| compound | case | functional | remark | ground-state Bader charge of Ge [e] | atoms-in-molecules (AIM) charge on Ge with the core vacancy present and its charge counted [e] |
|---|---|---|---|---|---|
| bare Ge(100), with buckled dimers (p(2×2)) | surface Ge atom (bonded to 3 Ge, and to S of the adsorbate; 0.7 Å below the adsorbate-free surface's top heavy atom) beside reacted SF4 (split into F2S (on Ge) and 2 × F (on Ge)), coverage 0.78 per nm² | r2SCAN on r2SCAN+rVV10 geometries | other products may be lower | 0.16 | -0.05 |